Computed values

amorphous gallium zinc oxide with an atomic Ga:Zn ratio of 5:1, O atom (bonded to 2 Ga and 1 Zn; 2.14 Å from the defect) at an O vacancy (charge +2; the missing O was bonded to 3 Ga; nearest metals Ga at 2.3 Å, Ga at 2.3 Å, Ga at 2.6 Å, Ga at 2.8 Å and Ga at 3.5 Å) / r²SCAN (remark: not checked against measurements; a learned potential made the glass; without the cell's charged background, about 0.2 eV higher per unit of positive charge; with the core hole its sign may differ) / O 1s binding energy shift without final-state effects, relative to the O average in the defect-free film 0.21 eV / initial-state O 1s core-level shift (CLS) from the same atom's binding energy in the pristine structure 0.15 eV